Calculated properties

compound & symmetry & system & functional & surface energy [J/m2] \\
\hline
InHg2LiS4 & I-4 & (110) slab & r2SCAN & 0.4 \\